Calculations on one Ne atom in densified SiO2 glass with transition-state theory on r²SCAN+rVV10 (remark: not checked against measurements; the glass is a bond-switching model; uncertain by an order of magnitude or more; a real film may be far more permeable) yield a log10 of the permeability in mol/(m s Pa) (dilute gas, 25 °C, median over 5 cells) of -28.3, a log10 of the permeability in mol/(m s Pa) (dilute gas, 200 °C, median over 5 cells) of -23.0, a log10 of the permeability in mol/(m s Pa) (dilute gas, 400 °C, median over 5 cells) of -20.3 and a log10 of the permeability in mol/(m s Pa) (dilute gas, 900 °C, median over 5 cells) of -17.5. With transition-state theory on PBE0-D3(BJ) on r²SCAN+rVV10 geometries, we obtain for one NH3 molecule in hydrogenated amorphous SiCN with 39 atomic percent hydrogen (simulated as Si36N22C28H54) (remark: not checked against measurements; the glass is a bond-switching model; may hold only below about 10^4 Pa; uncertain by an order of magnitude or more; a real film may be far more permeable; in some cells a lower path may be missing) a log10 of the permeability in mol/(m s Pa) (dilute gas, 25 °C, median over 5 cells) of -19.4. With transition-state theory on r²SCAN+rVV10, we obtain for one He atom in a-GeS2 (remark: not checked against measurements; a learned potential made the glass; uncertain by an order of magnitude or more; a real film may be far more permeable; in some cells a lower path may be missing) a log10 of the permeability in mol/(m s Pa) (dilute gas, 25 °C, median over 5 cells) of -17.7, a log10 of the permeability in mol/(m s Pa) (dilute gas, 200 °C, median over 5 cells) of -15.9 and a log10 of the permeability in mol/(m s Pa) (dilute gas, 400 °C, median over 5 cells) of -15.0. With transition-state theory on rev-vdW-DF2 on r²SCAN+rVV10 geometries, we obtain for one NH3 molecule in amorphous SiOCN (hydrogen content 11 at.%, cell composition Si40O40N18C10H14) (remark: not checked against measurements; the glass is a bond-switching model; uncertain by an order of magnitude or more; a real film may be far more permeable) a log10 of the permeability in mol/(m s Pa) (dilute gas, 200 °C, median over 5 cells) of -22.3 and a log10 of the permeability in mol/(m s Pa) (dilute gas, 400 °C, median over 5 cells) of -20.3. Calculations on one CO2 molecule in borophosphosilicate glass with three B and two P to 14 Si (modelled as Si28B6P4O75) (at one cell's bottleneck, in a ring of 5 Si, 3 B, 1 P and 9 O atoms, centred 1.69 Å from the nearest atom of the undisturbed glass, closest contact C to O 2.37 Å) with transition-state theory on r²SCAN+rVV10 (remark: not checked against measurements; the glass is a bond-switching model; uncertain by an order of magnitude or more; a real film may be far more permeable) yield a log10 of the permeability in mol/(m s Pa) (that cell's, dilute gas, 200 °C) of -29.7, a log10 of the permeability in mol/(m s Pa) (that cell's, dilute gas, 400 °C) of -25.6 and a log10 of the permeability in mol/(m s Pa) (that cell's, dilute gas, 900 °C) of -21.3. Calculations on one N2 molecule in Si30C10O55H30 supercell representing OSG (SiCOH) with 1 terminal methyl per 3 Si with transition-state theory on PBE0-D3(BJ) on r²SCAN+rVV10 geometries (remark: not checked against measurements; the glass is a bond-switching model; uncertain by an order of magnitude or more; a real film may be far more permeable; in some cells what the saddle joins is unconfirmed, or the top is approximate, as no saddle converged, or the barrier is only a lower bound for its path) yield a log10 of the permeability in mol/(m s Pa) (dilute gas, 25 °C, median over 5 cells) of -23.6, a log10 of the permeability in mol/(m s Pa) (dilute gas, 200 °C, median over 5 cells) of -20.3 and a log10 of the permeability in mol/(m s Pa) (dilute gas, 400 °C, median over 5 cells) of -18.6. With transition-state theory on r²SCAN+rVV10, we obtain for one Kr atom in amorphous SiBCN (hydrogen content 8 at.%, cell composition Si28B24N54C8H10) (at the bottleneck in one glass model, encircled by 8 Si, 3 B and 11 N atoms, centred 1.94 Å from the closest atom of the undistorted host, tightest contact 2.37 Å from guest Kr to host H) (remark: not checked against measurements; the glass is a bond-switching model; may hold only below about 10^5 Pa; uncertain by an order of magnitude or more; a real film may be far more permeable) a log10 of the permeability in mol/(m s Pa) (that cell's, dilute gas, 25 °C) of -52.0. With transition-state theory on r²SCAN+rVV10, we obtain for one H2 molecule in a-HfSiO4 (at one cell's limiting aperture, a ring window of 2 Hf, 4 Si and 6 O atoms, centered 1.89 Å from the closest atom of the undeformed glass, nearest contact H–O 2.26 Å) (remark: not checked against measurements; a learned potential made the glass; uncertain by an order of magnitude or more; a real film may be far more permeable) a log10 of the permeability in mol/(m s Pa) (that cell's, dilute gas, 25 °C) of -27.1, a log10 of the permeability in mol/(m s Pa) (that cell's, dilute gas, 200 °C) of -22.0, a log10 of the permeability in mol/(m s Pa) (that cell's, dilute gas, 400 °C) of -19.4 and a log10 of the permeability in mol/(m s Pa) (that cell's, dilute gas, 900 °C) of -16.7. With transition-state theory on r²SCAN+rVV10, we obtain for one CO2 molecule in amorphous silicon oxycarbide with 9% C and no H (modelled as Si42C10O64) (at one cell's bottleneck, in a ring of 9 Si and 9 O atoms, centred 2.43 Å from the nearest atom of the undisturbed glass, closest contact C to O 2.52 Å) (remark: not checked against measurements; the glass is a bond-switching model; may hold only below about 10^3 Pa; for the intact gas, which may also react with the glass; uncertain by an order of magnitude or more; a real film may be far more permeable) a log10 of the permeability in mol/(m s Pa) (that cell's, dilute gas, 25 °C) of -18.8. Calculations on one He atom in porous organosilicate glass (SiCOH) with a CH3:Si ratio of 2:3 (Si27C18O45H54 model) with transition-state theory on r²SCAN+rVV10 (remark: not checked against measurements; the glass is a bond-switching model; may be far too high, as there is hardly a barrier; uncertain by an order of magnitude or more; a real film may be far more permeable; in some cells the top is approximate, as no saddle converged) yield a log10 of the permeability in mol/(m s Pa) (dilute gas, 25 °C, median over 5 cells) of -11.9, a log10 of the permeability in mol/(m s Pa) (dilute gas, 200 °C, median over 5 cells) of -11.8 and a log10 of the permeability in mol/(m s Pa) (dilute gas, 400 °C, median over 5 cells) of -11.8. Calculations on one Ne atom in phosphosilicate glass (PSG) with P:Si = 1:8 (Si32P4O74 model) (at one cell's limiting aperture, a ring window of 10 Si, 1 P and 11 O atoms, centered 2.21 Å from the closest atom of the undeformed glass, nearest contact Ne–O 2.41 Å) with transition-state theory on r²SCAN+rVV10 (remark: not checked against measurements; the glass is a bond-switching model; uncertain by an order of magnitude or more; a real film may be far more permeable) yield a log10 of the permeability in mol/(m s Pa) (that cell's, dilute gas, 25 °C) of -18.7, a log10 of the permeability in mol/(m s Pa) (that cell's, dilute gas, 200 °C) of -16.9, a log10 of the permeability in mol/(m s Pa) (that cell's, dilute gas, 400 °C) of -15.9 and a log10 of the permeability in mol/(m s Pa) (that cell's, dilute gas, 900 °C) of -14.9. With transition-state theory on r²SCAN+rVV10, we obtain for one H2O molecule in OSG network (SiCOH) of composition Si32C16O48H32 whose bridging units are 25% CH2 (at one cell's limiting aperture, a ring window of 8 Si, 2 C and 6 O atoms, centered 1.51 Å from the closest atom of the undeformed glass, nearest contact H–O 1.78 Å) (remark: not checked against measurements; the glass is a bond-switching model; uncertain by an order of magnitude or more; a real film may be far more permeable) a log10 of the permeability in mol/(m s Pa) (that cell's, dilute gas, 200 °C) of -15.6 and a log10 of the permeability in mol/(m s Pa) (that cell's, dilute gas, 400 °C) of -15.3.